DFT results

HSE06 on r2SCAN geometries predicts that an O atom (bonded to 2 In and 1 Zn; to 2 In, 1 Ga and 1 Zn without the defect; 2.72 Å from the defect) at an O vacancy (charge +2; the missing O was bonded to 1 In, 1 Ga and 1 Zn; nearest metals Ga at 2.1 Å, In at 2.4 Å, Zn at 2.4 Å, Zn at 2.8 Å and In at 3.2 Å) in amorphous InGaZnO4 of low density (5.24 g/cm³) (remark: such values missed their lab check; a learned potential made the glass) has a ¹⁷O quadrupole coupling C_Q (eQV_zz/h) of 6.09 MHz.